{"compound": "Ba7Cl2F12", "space_group": "P-6", "method": "r2SCAN", "rigidity modulus [GPa]": 24.8, "Young modulus [GPa]": 65.1, "lateral contraction ratio ν": 0.31, "ρ [g/cc]": 5.12, "incompressibility K [GPa]": 58.1, "universal anisotropy index A^U": 0.02}
{"compound": "Bi4Ir6O19", "space_group": "I23", "method": "r2SCAN", "magnetization M [μ_B/atom]": 0.06}
{"compound": "Al3RhZn", "space_group": "P21/c", "method": "r2SCAN", "heat of formation [eV atom⁻¹]": -0.50}
{"compound": "Ta4Nb5Mo", "space_group": "P4/mmm", "method": "r2SCAN", "lightness in the CIE L*a*b* color space": 77, "CIELAB a*": 1, "CIELAB b*": -1, "CIE 1976 a,b chroma": 2}
{"compound": "Ga12LaRh6", "space_group": "R-3m", "method": "r2SCAN", "EFG V_zz (La) [×10²¹ V/m²]": -2.27, "η_Q(La)": 0.00, "abs(C_Q) for La [MHz]": 11.3, "highest nuclear quadrupole resonance frequency of lanthanum [MHz]": 2.42, "EFG V_zz (Rh) [×10²¹ V/m²]": 3.21, "η_Q(Rh)": 0.65}
{"compound": "C7H2F4N2O", "space_group": "P21/c", "method": "r²SCAN+rVV10 shifted to the HSE06 gap", "refractive index at 589 nm at 20° to the c axis": 1.59, "refractive index along the b axis at 589 nm": 1.67, "refractive index at 589 nm in a direction 30° from the a axis": 1.99}
{"compound": "lead zirconate titanate 50/50", "space_group": "Cm", "method": "r2SCAN", "average Bader charge of Pb [e]": 1.40, "average Bader charge of Zr [e]": 2.66, "average Bader charge of Ti [e]": 2.29, "average Bader charge of O [e]": -1.29}
{"compound": "Co4CuZr", "space_group": "F-43m", "method": "r2SCAN", "spontaneous magnetization [T]": 0.86, "spin polarization at E_F [%]": -58}